{"compound": "2H-SiC", "space_group": "P63mc", "system": "started as wurtzite", "method": "GFN1-xTB (tight binding)", "energy difference ΔE with respect to the R3m phase [meV/atom]": 28.69}